With r²SCAN, we obtain for a neutral As-on-Sb antisite in In3GaAs3Sb in Pmm2 (32-atom cell) a mean outward NN displacement Δr around the defect of -0.133 Å and a maximum host-atom displacement of 0.136 Å. With r²SCAN+rVV10, we obtain for the Mn-Co-Ga compound MnCo$_2$Ga$_4$ in P4/mmm, no. 123 (remark: doubtful: the run may have ended in a false, metastable or unconverged electronic or spin state) a spin polarization near E$_F$ of 1.48 %. Calculations on the (100) surface of Cd5SeTe4 in Imm2 (9.1 Å film) with HSE06 yield an ionization potential of 5.88 eV. With optB88-vdW, we obtain for Zn$_4$CdSe$_2$Te$_3$(0 1 0) in Cm, no. 8 (4.2 Å thin film) a computed band gap E$_g$ of 2.18 eV. With r²SCAN, we obtain for the (0 1 0) surface plane of MoRuGe$_4$ (molybdenum ruthenium germanide) in P2$_1$/m, no. 11 (7.0 Å thin film) a surface energy σ of 1.34 J m-2. Calculations on a (100) surface slab of BaRuIrAs$_2$ (barium ruthenium iridium arsenide) (~8 Å thick, outermost Ru replaced by Rh) with PBEsol yield a workfunction of 4.02 eV. With PBEsol, we obtain for tellurium substituting for antimony in GaAlSb$_2$ (gallium aluminum antimonide) in C222, no. 21 (doped with 16.7% tellurium) a density of states N(E) averaged over approximately E$_F$ ± 0.4 eV of 0.382 states/eV per atom. With HSE06, we obtain for selenium substituting for iodine (3-fold site) in AmI$_2$ (americium iodide) in P2$_1$/c, no. 14 (substituted fraction x = 1/16) a net spin magnetic moment per cell of 55 μB and a largest local magnetic moment (spin contribution) of 6.707 μB. Calculations on yttrium substituting for barium (site 3 of 4) in Ba$_7$In$_3$O$_2$ (barium indium oxide) in P2/m, no. 10 (substituted fraction x = 1/14) with HSE06 yield a density of states N(E) averaged over approximately E$_F$ ± 0.4 eV of 0.386 states/eV per atom. With PBEsol, we obtain for the (0 1 0) surface plane of La$_2$SnO$_5$ (lanthanum tin oxide) in Pbam, no. 55 (9.7 Å thin film) an electron affinity χ of 2.06 eV. Calculations on the neutral zinc vacancy in Ir-Zn-Ga compound IrZnGa$_4$ in I4/mcm, no. 140 (24-atom supercell) with vdW-DF yield a density of states N(E) averaged over approximately E$_F$ ± 0.4 eV of 0.406 states/eV per atom. With optB88-vdW, we obtain for the neutral hafnium vacancy (next to 12 Al, 1 Hf and 3 Sc) in Sc-Hf-Al compound ScHf$_3$Al$_8$ in P3m1, no. 156 (36-atom host supercell, chemical potentials taken from the elemental phases) (remark: doubtful: it includes the strain energy of another functional's geometry) a defect formation enthalpy ΔH$_f$ of 2.10 eV. With PBEsol, we obtain for Y$_2$OsNiSi$_4$ (yttrium osmium nickel silicide) in Pm, no. 6 a density of states N(E) averaged over approximately E$_F$ ± 0.4 eV of 0.462 states/eV per atom. With PBEsol, we obtain for the (1 0 0) surface plane of Mg-In-Ga compound Mg$_7$In$_2$Ga$_2$ in C2/m, no. 12 (10.3 Å thin film) a surface energy σ of 0.79 J m-2. Calculations on a neutral Hf vacancy in HfGe3O8 in P2/m (48-atom cell) with r²SCAN yield a mean outward NN displacement Δr around the defect of 0.051 Å and a maximum host-atom displacement of 0.269 Å. Calculations on a (11-20) film of Y2CF2 (about 7 Å thick (on the ordered crystal's own axes), with Lu for the outermost Y) with HSE06 yield an electron affinity χ of 1.75 eV. With SevenNet-0 (machine-learned potential), we obtain for SrHN in Cmcm, no. 63 a formation enthalpy of -0.73 eV/atom. With r²SCAN, we obtain for mercury substituting for gold in Mg-Au-Ga compound Mg$_2$AuGa$_2$ in C2/m, no. 12 (substituted fraction x = 1/6) a unit-cell parameter a of 9.929 Å, a unit cell dimension b of 3.624 Å, a c lattice constant of 11.18 Å, an average of the 9 shortest interatomic distances from the doping site of 2.867 Å and a relative change in volume per atom of 1.037 %. Calculations on MoVSiGe$_3$ in Cm, no. 8 with BEEF-vdW yield a volume of 14.7 Å3/atom. Calculations on Sb$_2$S$_3$ in P$\bar{1}$, no. 2 with HSE06+D3 yield a computed band gap E$_g$ of 2.61 eV. When Sb2S3 (orthorhombic, Pnma) is measured, the band gap is 1.7 eV (300 K). With HSE06, we obtain for Rb2Na2Pb4Sb3As in Cm a volume of 35.8 Å3/atom. Calculations on La$_3$GaO (lanthanum gallium oxide) in P4/mmm, no. 123 with v2-sregTM yield a density of states N(E) averaged over approximately E$_F$ ± 0.4 eV of 0.895 states/eV per atom. Calculations on a neutral hydrogen interstitial defect in HgCdRbCsSb$_2$ in P3m1, no. 156 (24-atom supercell) with vdW-DF-cx yield a computed HOMO-LUMO gap of 0.000 eV. With HSE06, we obtain for aluminum substituting for lead in PbS$_2$ (lead sulfide) in Pa$\bar{3}$, no. 205 (substituted fraction x = 1/16) a computed largest E$_g$ near the Fermi energy of 1.142 eV and a computed HOMO-LUMO gap of 0.000 eV. Calculations on Sc$_3$GeTe$_2$ in Fddd, no. 70 with SevenNet-l3i5 (machine-learned potential) yield a Voigt–Reuss–Hill shear modulus of 27.31 GPa, a modulus of elasticity (Hill average) of 71.84 GPa, a Poisson's ratio (Hill) of 0.315, a polycrystalline P-wave velocity of 4.420 km/s, a transverse acoustic velocity v$_T$ in polycrystalline form of 2.297 km/s and a Debye temperature from elastic wave velocities of 262.7 K. Calculations on neutral zinc on the tellurium site (site 5 of 6) in Cd$_4$HgZnTe$_6$ (cadmium mercury zinc telluride) in Cm, no. 8 (36-atom supercell) with SCAN+rVV10 yield a computed largest E$_g$ near the Fermi energy of 0.673 eV and a computed HOMO-LUMO gap of 0.673 eV. With HSEsol, we obtain for GaSiO$_3$(11$\bar{2}$0) in P$\bar{3}$1m, no. 162 (9.4 Å thin film) a computed minimum vertical band gap of 4.698 eV. With r²SCAN, we obtain for Sb substituting for As in BaPtAs2O8 in P-3 (1 in 6) (remark: doubtful) a ΔE$_{sub}$ of 0.87 eV. Calculations on a neutral Sb-on-In antisite (site 4 of 5) in In5SnSb3Te in P1 (30-atom cell) with r²SCAN yield a computed largest E$_g$ near the Fermi energy of 0.292 eV and a computed HOMO-LUMO gap of 0.292 eV. Calculations on the (0 1 0) surface plane of Mg$_2$Cd$_2$HgS$_5$ (magnesium cadmium mercury sulfide) in Cm, no. 8 (4.1 Å thin film) with HISS (remark: doubtful: it includes the strain energy of another functional's geometry) yield a surface energy σ of 0.41 J m-2. With vdW-DF3-opt1, we obtain for bismuth substituting for platinum in Pt-Al compound Pt$_2$Al$_3$ in P$\bar{3}$m1, no. 164 (substituted fraction x = 1/12) a density of states N(E) averaged over approximately E$_F$ ± 0.4 eV of 0.246 states/eV per atom. With MS1, we obtain for B$_4$As$_3$P in P6$_3$mc, no. 186 a conduction-band effective mass of 0.31 m_0.